Al2 Mg1 O6 Ti1 (space group R3) was studied in DFT (r2SCAN) (remark: signs depend on the cell's orientation), where its piezoelectric constant d11 equals -2.6 pC/N, its piezoelectric constant d14 equals 4.0 pC/N, its piezoelectric constant d15 equals -2.2 pC/N, its piezoelectric constant d22 equals -0.6 pC/N, its piezoelectric constant d31 equals -0.3 pC/N and its piezoelectric constant d33 equals 2.1 pC/N.